LiH4PCO3 (space group P21/c) by HSE06+D3 → average distance between P and its 4 nearest neighbours 1.594 Å